r²SCAN with HSE06 band edges run on HgGa₄P₄Se (#160) finished: p-type pinning energy E_pin(p) − E_VBM = 0.53 eV, n-type pinning energy below the conduction band minimum = 0.64 eV